PBEsol predicts that a (001)-oriented surface of γ-Ni (3.5 Å slab) has a mean nearest-neighbor separation of 2.367 Å, a geometric slab thickness excluding atomic radii of 1.615 Å and a minimum interatomic distance of 2.367 Å.

LDA gives a (110)-oriented film of HfC (approximately 14 Å thick, with Nb on the outermost Hf sites) a mean nearest-neighbor separation of 2.229 Å, a separation of the outermost nuclei along the surface normal of 12.84 Å and a distance from a substituted site to the nearest host atom in the film of 2.103 Å.

PBE+D3(BJ) predicts that a free-standing 2D crystal of monoclinic Sb₂SeSTe (space group P2/m) (2-layer) has a mean nearest-neighbor separation of 2.790 Å, a separation of the outermost nuclei along the surface normal of 16.78 Å and an average spacing between neighboring layers of 9.538 Å.

PBE+D3(BJ) predicts that a free-standing 2D crystal of rhombohedral Zn₂PBr (space group R3m) (2-layer) has a mean nearest-neighbor separation of 2.364 Å, a separation of the outermost nuclei along the surface normal of 10.45 Å and an average spacing between neighboring layers of 6.816 Å.